W3As4 (space group I4/mmm) was studied in TM, where its average volume per atom equals 16 Å³/atom. Within GGA-PBEsol, ordered Hg0.5Zn0.5Se (space group #26) is found to have a Hill-averaged shear modulus G_H of 19.50 GPa, a Young's modulus E in the Hill approximation of 52.49 GPa, a Hill-averaged Poisson ratio of 0.346, a polycrystalline longitudinal sound velocity of 3.455 km s⁻¹, a transverse sound velocity v_t of the polycrystalline aggregate of 1.677 km s⁻¹ and a Debye temperature derived from elastic moduli of 190.9 K. Within SevenNet-0+D3(BJ) (machine-learned potential), ordered CdSe0.6Te0.4 (space group #44) (remark: without LO-TO splitting) is found to have a highest Γ-point phonon frequency of 180 cm^-1. Ba3CdMg2O6 (space group #5) was studied in HSE, where its mean Mg–neighbor distance (4 nearest neighbors) equals 1.965 Å and its mean Cd–neighbor distance (4 nearest neighbors) equals 2.179 Å. InGa3PSb3 (space group Amm2) (on the lattice of InGa3PAs3) was studied in TASK, where its DOS near E_F (about ±0.2 eV) equals 0.013 states/eV per atom. Within OFR2, AlBS4Zn (space group #82) is found to have a computed E_g^dir of 3.268 eV. Within PET-OMat-S (machine-learned potential), CaIrSn (space group #129) is found to have a c44 of 27.79 GPa, a Hill-averaged Poisson ratio of 0.259, a polycrystalline longitudinal sound velocity of 3.729 km s⁻¹, a transverse sound velocity v_t of the polycrystalline aggregate of 2.127 km s⁻¹ and a Debye temperature derived from elastic moduli of 245.4 K. AgTa2W2 (space group #139) was studied in r²SCAN, where its DOS near E_F (about ±0.2 eV) equals 0.782 states/eV per atom, its direction-averaged ω_p equals 3.767 eV, its in-plane Drude plasma frequency equals 4.200 eV, its ħω_p,c equals 2.703 eV, its mean ρ_0 × λ over crystal directions equals 12.76 10⁻¹⁶ Ω m² and its (ρλ)_ab equals 10.48 10⁻¹⁶ Ω m². Within HSE, CoFe3Sn8 (space group #89) (remark: doubtful: the cell isn't fully relaxed) is found to have an average volume per atom of 20 Å³/atom. Within rSCAN, NbS6Ta5 (space group #162) (remark: doubtful: it includes the strain energy of another functional's geometry) is found to have an alloy formation enthalpy from the P63/mmc parent compounds NbS and TaS of -0.192 meV/atom. Within r²SCAN, Ba4BrI4P (space group #12) (-0.8% biaxial strain in the (100) plane) is found to have an average volume per atom of 46 Å³/atom. Within GGA-PBEsol, GaZrCN (space group R3m) (remark: without LO-TO splitting) is found to have a highest Γ-point phonon frequency of 567 cm^-1.